* Sn3SSe3Te2 [P3m1]: r2SCAN+D3(BJ) density of electronic states g(E) within roughly 0.2 eV on either side of the Fermi level 0.206 states/eV per atom
* palladium platinum germanide (PdPtGe) [P63mc, #186]: LDA density of electronic states g(E) within roughly 0.2 eV on either side of the Fermi level 0.341 states/eV per atom